DFT results

MgSiAsP in C2, no. 5, ordered C2 structure | ωB97X | computed band gap: 6.2 eV
CoPt3Ni2Si3 in Imm2, no. 44, +0.5% uniaxial deformation along [001] | HISS | computed band gap: 0.0 eV
Mg4TiSnO8 in P-1, no. 2, biaxial ε∥ = -0.5%, (001) plane | DFT (LDA) | computed band gap: 2.5 eV
Hf2SnSiO8 in Imm2, no. 44 | GW (G0W0@PBE) | computed band gap: 4.3 eV
Cd5HgS3Te3 in Cm, no. 8 | hybrid DFT (HSE06) | computed band gap: 1.1 eV
Hf2ZrS4Te2 in P3m1, no. 156 | vdW-DF3-opt1 | computed band gap: 0.0 eV
NbMoTe4 in Amm2, no. 38 | hybrid DFT (HSE06) | computed band gap: 0.0 eV
LaAlSe2 in Cm, no. 8 | r²SCAN0 | computed band gap: 1.7 eV